Simulation summary

a free-standing (100) film of 6 cation layers cut from brookite (Pbca) TiO2, indexed on a 9.2 × 5.4 × 5.1 Å cell, with 1 H2O taken up on each face per 28 Å² cell by LDA on r²SCAN+rVV10 geometries (remark: the same calculation in r2SCAN+rVV10 missed its lab check) → γ<sub>surf</sub> (mean of both faces, relative to the crystal and free H2O at 0 K) 0.24 J/m², binding energy per adsorbed H<sub>2</sub>O relative to the pristine film (negative for favorable binding) -1.695 eV
a free-standing (-101) film of 8 cation layers cut from monoclinic (P21/c) HfO2, with 3 HF taken up on each face per 35 Å² cell by one-shot HSE06 on r²SCAN+rVV10 orbitals and geometries (remark: not checked against measurements) → γ<sub>surf</sub> (mean of both faces, relative to the crystal and free HF at 0 K) -0.92 J/m², excess energy over the bulk monoclinic (P21/c) polymorph and free HF molecules at 0 K -249.0 meV per cation, binding energy per adsorbed HF relative to the pristine film (negative for favorable binding) -1.727 eV
unsupported (10-10) nanosheet of 6 cation layers taken from the wurtzite polymorph of AlN (P6_3mc), 2×1 cell, with 3 HF taken up on each face per 31 Å² cell by r²SCAN+rVV10 (remark: not checked against measurements) → γ<sub>surf</sub> (mean of both faces, relative to the crystal and free HF at 0 K) -1.52 J/m², E − E(bulk P63mc wurtzite + free HF) at 0 K -243.7 meV per cation, binding energy per adsorbed HF relative to the pristine film (negative for favorable binding) -2.670 eV
Pca2_1 Hf<sub>0.5</sub>Zr<sub>0.5</sub>O<sub>2</sub> (011) slab in vacuum (6 cation layers), polar axis c, Hf and Zr in alternate planes, 1×2 cell, with 1 × (O²⁻ added on the positive face and O²⁻ taken off on the negative face) per 75 Å² cell by r²SCAN+rVV10 (remark: not checked against measurements) → γ<sub>surf</sub> (mean of both faces) 1.87 J/m², E − E(bulk monoclinic P21/c) 768.4 meV per cation, bulk energy difference ΔE, parent phase minus monoclinic (P21/c) phase 38.7 meV per cation, surface charge-pair formation energy E<sub>f</sub> with respect to the clean film (per pair, negative when favoured) -2.248 eV, vacuum level difference between the polar faces (positive minus negative) 0.28 eV, IE shift vs. bare film (from bulk E<sub>v</sub>, avg. of both faces) -0.61 eV
titanium monosilicide (TiSi) [No. 62], (011) surface, outer planes as cut: Ti2/Si2/Si2/Ti2 at depths of 0.0/0.8/1.4/2.2 Å, axes: 6.5 × 3.6 × 5.0 Å by rev-vdW-DF2 (remark: not checked against measurements) → γ<sub>surf</sub> 2.31 J/m²
moly disilicide (MoSi<sub>2</sub>) [No. 139], (213) surface, axes: 3.2 × 3.2 × 7.9 Å by optB88-vdW//rev-vdW-DF2 (remark: not checked against measurements) → γ<sub>surf</sub> 2.40 J/m²
iridium monosilicide (IrSi) [No. 62], (101) surface, outer planes as cut: Si/Ir2/Ir2/Si at depths of 0.0/0.2/1.9/2.1 Å, axes: 5.6 × 3.3 × 6.3 Å by r²SCAN+rVV10//rev-vdW-DF2 (remark: not checked against measurements) → γ<sub>surf</sub> (at mid-range chemical potentials) 3.36 J/m²
substrate-free ZrO<sub>2</sub> film 6 cation layers thick, cut parallel to the (001) plane of the monoclinic P21/c crystal, 1×2 cell, bare by one-shot HSE06 on r²SCAN+rVV10 orbitals and geometries (remark: not checked against measurements) → γ<sub>surf</sub> (mean of both faces) 1.36 J/m², E − E(bulk monoclinic P21/c) 380.7 meV per cation
freestanding (100)-oriented cubic fluorite CeO<sub>2</sub> (Fm-3m) film 6 cation layers thick, with 3 H2O taken up on each face per 29 Å² cell by LDA on r²SCAN+rVV10 geometries (remark: the same calculation in r2SCAN+rVV10 missed its lab check) → γ<sub>surf</sub> (mean of both faces, relative to the crystal and free H2O at 0 K) -0.72 J/m², binding energy per adsorbed H<sub>2</sub>O relative to the pristine film (negative for favorable binding) -1.612 eV
(201)-oriented AlPd surface [No. 198], outer planes as cut: Pd/Pd/Pd/Al at depths of 0.0/0.4/0.6/0.8 Å by optB88-vdW//rev-vdW-DF2 (remark: not checked against measurements) → γ<sub>surf</sub> (at mid-range chemical potentials) 1.86 J/m²
a free-standing (001) film of 13 cation layers cut from rutile (P42/mnm) GeO2, bare by PBEsol on r²SCAN+rVV10 geometries (remark: not checked against measurements) → γ<sub>surf</sub> (mean of both faces) 2.16 J/m², excess energy over the rutile-type (P42/mnm) bulk crystal 402.2 meV per cation, magnitude of the vacuum-level offset between the two faces 0.00 eV
a free-standing (-201) film of 6 cation layers cut from β (C2/m) Ga2O3, indexed on a 12.2 × 3.0 × 5.8 Å cell, 2×1 cell, with 2 HF taken up on each face per 45 Å² cell by PBEsol on r²SCAN+rVV10 geometries (remark: not checked against measurements) → γ<sub>surf</sub> (mean of both faces, relative to the crystal and free HF at 0 K) -0.17 J/m², energy relative to the bulk β (C2/m) phase and free HF at 0 K -39.5 meV per cation, binding energy per adsorbed HF relative to the pristine film (negative for favorable binding) -1.517 eV